rhombohedral FeTeBr (R3m) by MGGAC (remark: not the ground state) => largest spin moment on one atom 3.404 μB
monoclinic MgVF6 (C2/m), biaxially strained by +1% in the (100) plane by r2SCAN => largest spin moment on one atom 0.837 μB, energy relative to the unstrained cell 0.775 meV/atom, mean in-plane stress, positive in tension 0.896 GPa